formula, space group, theory, result
Hg4Ge23, Pm-3n, r2SCAN+rVV10, bulk modulus B 68 GPa
Pt5Zn3, Cmmm, r²SCAN, magnetic moment 0.00 μB/atom